First-principles data

Crystal  Symmetry  Case  Method  Remark  Result
rhombohedral PtMn3Nb2  No. 166  Zn substituting for Pt (Zn_Pt), 1 of 4 replaced  HISS  -  density of states within about 0.4 eV of the Fermi energy 0.560 states/eV per atom
Sc4Ru3Pd  P4/mmm  neutral Ru vacancy (site 3 of 3), 32-atom cell  HSE06 hybrid DFT  -  density of states within about 0.4 eV of the Fermi energy 0.374 states/eV per atom
A15 SnNb3  -  Pd substituting for Nb (Pd_Nb), 1 of 24 replaced  HSE06 hybrid DFT  -  density of states within about 0.4 eV of the Fermi energy 0.727 states/eV per atom
monoclinic Ni6Ti5Mg  No. 12  -  r2SCAN meta-GGA  -  density of states within about 0.4 eV of the Fermi energy 0.928 states/eV per atom
Co2Ga3  P-3m1  neutral Ga interstitial, 30-atom cell  TM  -  density of states within about 0.4 eV of the Fermi energy 0.616 states/eV per atom
Pt7Cu  Fm-3m  Al substituting for Cu, 1 in 4  HSE06 hybrid DFT  -  density of states within about 0.4 eV of the Fermi energy 0.827 states/eV per atom
tetragonal AlPt3Y2Ge4  No. 115  -  HSE06 hybrid DFT  -  density of states within about 0.4 eV of the Fermi energy 0.202 states/eV per atom
tetragonal CuRuMo2  No. 99  Pb substituting for Mo (Pb_Mo) (next to 2 Cu, 8 Mo and 4 Ru), 1 of 16 replaced  HSE03  -  density of states within about 0.4 eV of the Fermi energy 0.721 states/eV per atom
rhombohedral PdMnTe2  No. 160  P substituting for Te (P_Te) (next to 3 Mn and 1 Pd), 1 of 14 replaced  rVV10  -  density of states within about 0.4 eV of the Fermi energy 0.532 states/eV per atom; spin polarization P close to the Fermi level 21.43 %; total spin magnetic moment of the cell 23.97 μB; highest spin magnetic moment among all atomic sites 3.788 μB
orthorhombic Ti4La3SrO12  No. 25  neutral Sr-on-La antisite (Sr_La) (site 3 of 3), 40-atom supercell  r2SCAN+SOC  -  density of states within about 0.4 eV of the Fermi energy 0.342 states/eV per atom
hexagonal Cu2Rh3Y  No. 191  -  vdW-DF3-opt2  -  density of states within about 0.4 eV of the Fermi energy 0.942 states/eV per atom
orthorhombic AgIrMo5Ti  No. 25  -  r2SCAN meta-GGA  -  density of states within about 0.4 eV of the Fermi energy 0.938 states/eV per atom
orthorhombic Pd5PtGeSi2  No. 38  -  HSE12s  -  density of states within about 0.4 eV of the Fermi energy 0.176 states/eV per atom
hexagonal ordered Hf0.5Ti1.5C  No. 194  neutral vacancy on the Hf sublattice (V_Hf), 48-atom supercell  r2SCAN+SOC  -  density of states within about 0.4 eV of the Fermi energy 0.610 states/eV per atom
modified-fluorite RuO2  -  Hf substituting for Ru (Hf_Ru), 1 of 8 replaced  r2SCAN meta-GGA  -  density of states within about 0.4 eV of the Fermi energy 0.556 states/eV per atom
tetragonal AgY5Mg4  No. 123  Hf substituting for Y (Hf_Y) (site 3 of 3), 1 of 20 replaced  DFT (PBEsol)  -  density of states within about 0.4 eV of the Fermi energy 1.033 states/eV per atom
HfTiZn2  Fm-3m  neutral Hf vacancy, 32-atom cell  MS-B86bl  -  density of states within about 0.4 eV of the Fermi energy 0.750 states/eV per atom
Ba3Mg4Au4  Immm  -  DFT (PBEsol)  -  density of states within about 0.4 eV of the Fermi energy 0.544 states/eV per atom
HfRh4Ga3  P4/mmm  neutral Ga vacancy (site 3 of 3), 32-atom cell  HSE06 hybrid DFT  -  density of states within about 0.4 eV of the Fermi energy 0.221 states/eV per atom
monoclinic Zr3Hf2C2N3  No. 8  neutral N self-interstitial (N_i), 30-atom supercell  r2SCAN+SOC  -  density of states within about 0.4 eV of the Fermi energy 0.242 states/eV per atom
NaCl-type InP  -  Fe substituting for In (Fe_In), 25% Fe substitution  DFT-LDA  -  density of states within about 0.4 eV of the Fermi energy 0.727 states/eV per atom; spin polarization P close to the Fermi level -33.27 %; total spin magnetic moment of the cell 3.061 μB; highest spin magnetic moment among all atomic sites 2.683 μB
tetragonal GaAgPt2  No. 123  Al substituting for Ga (Al_Ga), 1 of 8 replaced  r2SCAN+SOC  -  density of states within about 0.4 eV of the Fermi energy 0.246 states/eV per atom
DyPdBi  F-43m  Cu substituting for Pd, 1 in 8  HSE06 hybrid DFT  doubtful: the cells may be in different spin or electronic states, so their differences needn't come from the stated change  density of states within about 0.4 eV of the Fermi energy 0.191 states/eV per atom; spin polarization P close to the Fermi level 20.72 %; total spin magnetic moment of the cell 40.57 μB; highest spin magnetic moment among all atomic sites 5.049 μB
monoclinic Sc4Mg3Se8  No. 12  Co substituting for Mg (Co_Mg) (site 1 of 2), 1 of 6 replaced  DFT (PBEsol)  -  density of states within about 0.4 eV of the Fermi energy 0.273 states/eV per atom
orthorhombic Au6TiY  No. 25  neutral vacancy on the Au sublattice (V_Au) (site 2 of 4), 32-atom supercell  r2SCAN+SOC  -  density of states within about 0.4 eV of the Fermi energy 0.496 states/eV per atom
tetragonal SnPd5Se  No. 123  neutral vacancy on the Pd sublattice (V_Pd) (12-fold site), 28-atom supercell  DFT (PBEsol)  -  density of states within about 0.4 eV of the Fermi energy 0.585 states/eV per atom
orthorhombic Bi8Pt7AlYb8  No. 42  closely spaced impurity pair  DFT (PBEsol)  doubtful  density of states within about 0.4 eV of the Fermi energy 5.431 states/eV per atom; pair interaction energy (negative = attractive) 0.104 eV
trigonal Al3CrHf3Ge2  No. 157  neutral vacancy on the Al sublattice (V_Al), 27-atom supercell  AM05  -  density of states within about 0.4 eV of the Fermi energy 0.589 states/eV per atom; spin polarization P close to the Fermi level -15.58 %; total spin magnetic moment of the cell 1.831 μB; highest spin magnetic moment among all atomic sites 1.068 μB
V2CuNi  C2/m  -  N12  -  density of states within about 0.4 eV of the Fermi energy 1.119 states/eV per atom
cubic W3Fe  No. 225  Cu substituting for W (Cu_W) (next to 8 W), 1 of 24 replaced  r2SCAN meta-GGA  -  density of states within about 0.4 eV of the Fermi energy 0.605 states/eV per atom; spin polarization P close to the Fermi level 27.60 %; total spin magnetic moment of the cell 16.41 μB; highest spin magnetic moment among all atomic sites 2.455 μB
orthorhombic ordered W0.75Mo0.25N  No. 31  neutral vacancy on the N sublattice (V_N) (next to 1 Mo and 5 W), 32-atom supercell  DFT (PBEsol)  -  density of states within about 0.4 eV of the Fermi energy 0.447 states/eV per atom
1T'-TaTe2  No. 12  -  SOGGA  doubtful: a reported test of magnetic order or of stability may not show what is said of it  density of states within about 0.4 eV of the Fermi energy 0.403 states/eV per atom